Simulation summary

With DFT (r2SCAN), we obtain for As substituting for N (next to 4 Ga) in Ga4AlN5 in Imm2 (1 in 25) a substitutional energy of 3.20 eV.

With DFT (r2SCAN), we obtain for V2Cu in Fmmm a mean density of states in a window of roughly ±0.4 eV centred on EF of 0.834 states/eV per atom.